Crystal & Functional & Calculated least direct gap [eV] \\
\hline
pyrite-type MgTe$_{2}$ & HSE06 & 1.89 \\